## HfO2 [Pca21], C on O's site, on the O site with 4 Hf neighbours at a mean 2.18 Å, net spin 1 μB at charge -1 and 0 μB at charge -2
DD-r2SCAN results
remark: from an extrapolated curve; such barriers missed their lab check, and real ones can be far lower
classical capture barrier from the configuration-coordinate curves (hole capture at charge -2): 1.63 eV

## monoclinic ZrO2 [P21/c], interstitial Zr, net spin 0 μB at charge +4 and 1 μB at charge +3
HISS results
remark: an unsure charge correction; from an extrapolated curve; such barriers missed their lab check, and real ones can be far lower
classical capture barrier from the configuration-coordinate curves (electron capture at charge +4): 0.85 eV

## hafnium zirconate (HfZrO4) [Pc], Zr-site La, μ_tot(q = +1) = 2 μB, μ_tot(q = 0) = 1 μB
DD-r2SCAN results
remark: the same atoms are lower as another defect; the host also self-traps holes; from an extrapolated curve; such barriers missed their lab check, and real ones can be far lower
classical capture barrier from the configuration-coordinate curves (hole capture at charge 0): 0.01 eV
Marcus capture barrier (hole capture at charge 0): 0.03 eV

## β-Ga2O3 [C2/m], Se on O's site, on the O site with 3 Ga neighbours at a mean 1.91 Å, net spin 0 μB at charge +2 and 1 μB at charge +1
r²SCAN results
remark: a lower electronic state was found; one charge is never the lowest (negative U); one vibration describes it poorly; from an extrapolated curve; such barriers missed their lab check, and real ones can be far lower
classical capture barrier from the configuration-coordinate curves (electron capture at charge +2): 0.00 eV
Marcus capture barrier (electron capture at charge +2): 0.01 eV

## α-quartz SiO2 [P3221], Ge on Si's site next to Sn on Si's site, net spin 0 μB at charge 0 and 1 μB at charge -1
HSE results
remark: the same atoms are lower as another defect; one vibration describes it poorly; such barriers missed their lab check, and real ones can be far lower
classical capture barrier from the configuration-coordinate curves (electron capture at charge 0): 0.03 eV
Marcus capture barrier (electron capture at charge 0): 0.00 eV

## 4H-carborundum, Si-site Sc paired with a C interstitial, at the k site of Si, total magnetic moment 0 μ_B for q = -1 and 1 μ_B for q = -2
DD-r2SCAN results
remark: such barriers missed their lab check, and real ones can be far lower
classical capture barrier from the configuration-coordinate curves (electron capture at charge -1): 0.02 eV
Marcus capture barrier (electron capture at charge -1): 0.02 eV

## diamond cubic elemental silicon [Fd-3m], substitutional Pt impurity paired with a substitutional S impurity, μ_tot(q = +1) = 1 μB, μ_tot(q = 0) = 2 μB
HISS results
remark: the spin is unsure; from an extrapolated curve; such barriers missed their lab check, and real ones can be far lower
classical capture barrier from the configuration-coordinate curves (electron capture at charge +1): 0.46 eV
classical capture barrier from the configuration-coordinate curves (hole capture at charge 0): 0.87 eV

## alpha-Al2O3 [R-3c], Ga on Al's site next to a vacancy of O, net spin 0 μB at charge 0 and 1 μB at charge -1
HSE results
remark: the carrier changes its orbital on the way; from an extrapolated curve; such barriers missed their lab check, and real ones can be far lower
classical capture barrier from the configuration-coordinate curves (electron capture at charge 0): 0.06 eV